First-principles data

Compound	Space group	System	Method	Remark	Net spin on the atom (in its Voronoi cell) [electrons]
HfO2	Pca21, orthorhombic	W substituting for Hf (W_Hf), charge -3, spin 1/2, about C1 symmetry, nucleus: Hf with 7 O at 2.03 to 2.28 Å, 3.04 Å from the atom with the most spin	DD-PBE0 on HSE06 geometries	the electron may be partly the host's own	-0.002